Calculated properties

monoclinic Pt$_{2}$Cu$_{2}$ZnGa$_{2}$ (C2/m) was studied in DFT (r2SCAN), where its theoretical band gap including spin-orbit coupling equals 0.00 eV. cubic TlCrBr$_{3}$ (Pm$\bar{3}$m) was studied in r2SCAN+U+rVV10, where its theoretical band gap including spin-orbit coupling equals 0.00 eV. Within DFT (r2SCAN), tetragonal V$_{2}$AuAl (P4/mmm) is found to have a theoretical band gap including spin-orbit coupling of 0.00 eV. rhombohedral W$_{6}$Mo (R$\bar{3}$) was studied in DFT (r2SCAN), where its theoretical band gap including spin-orbit coupling equals 0.00 eV. hexagonal Zr$_{3}$IrGa$_{5}$ (P$\bar{6}$2m) was studied in DFT (r2SCAN), where its theoretical band gap including spin-orbit coupling equals 0.00 eV. hexagonal Ni$_{2}$PTe$_{2}$ (P6$_{3}$/mmc) was studied in hybrid DFT (HSE06), where its theoretical band gap including spin-orbit coupling equals 0.00 eV. triclinic CaAu$_{8}$Sb$_{3}$ (P1) was studied in DFT (r2SCAN), where its theoretical band gap including spin-orbit coupling equals 0.00 eV. Ca3Bi4 (Cmcm) was studied in r2SCAN+rVV10, where its theoretical band gap including spin-orbit coupling equals 0.00 eV. Sc3PdSn3 (C2/m) was studied in DFT (r2SCAN), where its theoretical band gap including spin-orbit coupling equals 0.00 eV. orthorhombic WCrP$_{2}$ (Imm2) was studied in DFT (r2SCAN), where its theoretical band gap including spin-orbit coupling equals 0.00 eV. Within hybrid DFT (HSE06), tetragonal Pd$_{2}$InBi (P4/mmm) is found to have a theoretical band gap including spin-orbit coupling of 0.00 eV. tetragonal MnAgAu$_{2}$ (I$\bar{4}$m2) was studied in DFT (r2SCAN), where its theoretical band gap including spin-orbit coupling equals 0.00 eV. Within r2SCAN+rVV10, orthorhombic MgGaBi (Pnma) is found to have a theoretical band gap including spin-orbit coupling of 0.00 eV. Within hybrid DFT (HSE06), monoclinic TiIrP (P2$_{1}$/m) is found to have a theoretical band gap including spin-orbit coupling of 0.00 eV. Within DFT (r2SCAN), monoclinic CrRuIr$_{4}$ (C2/m) is found to have a theoretical band gap including spin-orbit coupling of 0.00 eV. Within hybrid DFT (HSE06), orthorhombic Bi$_{2}$O$_{2}$(BO$_{3}$) (Cmc2$_{1}$) is found to have a theoretical band gap including spin-orbit coupling of 0.00 eV.